Simulation summary

heavily doped InAs (F-43m) with 3.12% substitution of In by Hg ([Hg] = 5.6×10²⁰ cm⁻³), regular array of uncharged dopant atoms, r2SCAN+rVV10-optimized cell of the undoped host, spin-orbit effects omitted by LAK on r2SCAN geometries (remark: not checked against measurements) => doped-to-undoped band velocity ratio at the Fermi surface, corrected for supercell band folding 1, spectral weight of the unfolded band at the Fermi surface 85 %, Hg-derived fraction of the band at the Fermi level E_F 5.1 %, wavefunction weight of the undoped band on the replaced atom at k_F 0.8 %
rutile GeO₂ (P42/mnm) doped with Ti on 6.25% of the Ge sites (2.2×10²¹ cm⁻³), regularly spaced neutral dopants, constrained to the pristine r2SCAN cell, no SO coupling by HSE06 on r2SCAN geometries (remark: not checked against measurements) => conduction band velocity normalized to the undoped band's at the level one electron per dopant would reach (corrected for the dopant array's band folding) 1, spectral weight of the unfolded conduction band at the hypothetical E_F for n = N_dopant 89 %, site-projected CB weight on Ti (at the filling level for 1 electron/dopant) 2.4 %, percentage contribution of the replaced atom to the undoped conduction band, at the level it would fill to if each dopant gave one electron 3.4 %
2H-MoSe₂:C (P63/mmc, [C] = 6.7×10²⁰ cm⁻³, 2.08% of Se sites), layered bulk, periodic dopants (q = 0), undoped r2SCAN+rVV10 cell, w/o SOC by r2SCAN on r2SCAN+rVV10 geometries (remark: not checked against measurements) => ratio of doped to undoped valence-band velocity, folding-corrected, at the level for one hole per dopant 0.73, spectral weight retained by the unfolded valence band at the level one hole per dopant would reach 86 %, C orbital weight in the valence band at E_F for one hole per dopant 1.0 %, undoped valence-band weight on the to-be-substituted atom at E_F for a hole density equal to the dopant density 0.5 %
BAs (F-43m) with Sn on 6.25% of the B sites (2.3×10²¹ cm⁻³), periodic array of neutral dopants, at the undoped r2SCAN lattice, no spin-orbit coupling by r2SCAN (remark: not checked against measurements) => doped-to-undoped band velocity ratio at the Fermi surface, corrected for supercell band folding 0.98, spectral weight of the unfolded band at the Fermi surface 85 %, Sn-derived fraction of the band at the Fermi level E_F 9.6 %, wavefunction weight of the undoped band on the replaced atom at k_F 2.8 %
rutile GeO2 (P42/mnm) with Nb on 4.17% of the Ge sites (1.5×10²¹ cm⁻³), periodic array of neutral dopants, at the undoped r2SCAN lattice, no spin-orbit coupling by LAK on r2SCAN geometries (remark: not checked against measurements) => conduction band velocity normalized to the undoped band's at the level one electron per dopant would reach (corrected for the dopant array's band folding) 0.90, spectral weight of the unfolded conduction band at the hypothetical E_F for n = N_dopant 87 %, site-projected CB weight on Nb (at the filling level for 1 electron/dopant) 4.0 %, percentage contribution of the replaced atom to the undoped conduction band, at the level it would fill to if each dopant gave one electron 2.4 %
InAlP₂, P-4m2 phase, with 3.12% of P replaced by C (6.8 × 10^20 cm^-3), ordered alloy phase, periodic dopants in the neutral charge state, undoped r2SCAN lattice vectors, spin-orbit effects omitted by LAK on r2SCAN geometries (remark: not checked against measurements) => doped-to-undoped band velocity ratio at the Fermi surface, corrected for supercell band folding 0.97, spectral weight of the unfolded band at the Fermi surface 97 %, C-derived fraction of the band at the Fermi level E_F 2.9 %, wavefunction weight of the undoped band on the replaced atom at k_F 2.4 %
1.3×10²¹ cm⁻³ Pb-doped SiC (polytype 4H, P63mc, C-site dopant fraction 2.78%), neutral dopant in a periodic supercell, hexagonal site with 4 Si neighbors, undoped r2SCAN lattice parameters, 3m site symmetry, without SOC by HSE06 on r2SCAN geometries (remark: not checked against measurements; another form is close in energy, and other methods may prefer it) => conduction band velocity normalized to the undoped band's at the level one electron per dopant would reach (corrected for the dopant array's band folding) 0.98, spectral weight of the unfolded conduction band at the hypothetical E_F for n = N_dopant 76 %, site-projected CB weight on Pb (at the filling level for 1 electron/dopant) 4.9 %, percentage contribution of the replaced atom to the undoped conduction band, at the level it would fill to if each dopant gave one electron 0.7 %
heavily doped AlP (F-43m) with 1.56% substitution of P by Se ([Se] = 3.8×10²⁰ cm⁻³), regularly spaced neutral dopants, constrained to the pristine r2SCAN cell, no SO coupling by HSE06 on r2SCAN geometries (remark: not checked against measurements) => doped-to-undoped band velocity ratio at the Fermi surface, corrected for supercell band folding 1.02, spectral weight of the unfolded band at the Fermi surface 94 %, Se-derived fraction of the band at the Fermi level E_F 1.7 %, wavefunction weight of the undoped band on the replaced atom at k_F 0.7 %
heavily doped SiGe (F-43m) with 3.12% substitution of Ge by Be ([Be] = 7.3×10²⁰ cm⁻³), ordered alloy phase, periodic dopants in the neutral charge state, undoped r2SCAN lattice vectors, spin-orbit effects omitted by LAK on r2SCAN geometries (remark: not checked against measurements) => doped-to-undoped band velocity ratio at the Fermi surface, corrected for supercell band folding 0.98, spectral weight of the unfolded band at the Fermi surface 84 %, Be-derived fraction of the band at the Fermi level E_F 5.3 %, wavefunction weight of the undoped band on the replaced atom at k_F 1.8 %
P6_3mc ZnO with a substitutional P_Zn concentration of 5.9×10²⁰ cm⁻³ (1.39% of Zn sites), ordered neutral dopants, r2SCAN lattice parameters of the pristine host, site symmetry 3m, spin-orbit coupling neglected by TASK on r2SCAN geometries (remark: not checked against measurements) => doped-to-undoped band velocity ratio at the Fermi surface, corrected for supercell band folding 0.99, spectral weight of the unfolded band at the Fermi surface 94 %, P-derived fraction of the band at the Fermi level E_F 0.4 %, wavefunction weight of the undoped band on the replaced atom at k_F 0.6 %
GaAlAs₂:C (P-4m2, 12.5% of Al sites, [C] = 1.4×10²¹ cm⁻³), ordered alloy phase, periodic dopants in the neutral charge state, undoped r2SCAN lattice vectors, spin-orbit effects omitted by LAK on r2SCAN geometries (remark: not checked against measurements) => conduction band velocity normalized to the undoped band's at the level one electron per dopant would reach (corrected for the dopant array's band folding) 0.86, spectral weight of the unfolded conduction band at the hypothetical E_F for n = N_dopant 63 %, site-projected CB weight on C (at the filling level for 1 electron/dopant) 9.4 %, percentage contribution of the replaced atom to the undoped conduction band, at the level it would fill to if each dopant gave one electron 1.4 %
substitutionally Ge-doped MgZnO₂ (Pmc21, 6.25% of Zn sites, 1.3×10²¹ cm⁻³), ordered (non-random) alloy, ordered array of neutral dopants, undoped-host r2SCAN cell, site point group Cs, SOC off by LAK on r2SCAN geometries (remark: not checked against measurements; another form is close in energy, and other methods may prefer it) => conduction band velocity normalized to the undoped band's at the level one electron per dopant would reach (corrected for the dopant array's band folding) 0.93, spectral weight of the unfolded conduction band at the hypothetical E_F for n = N_dopant 79 %, site-projected CB weight on Ge (at the filling level for 1 electron/dopant) 3.7 %, percentage contribution of the replaced atom to the undoped conduction band, at the level it would fill to if each dopant gave one electron 2.0 %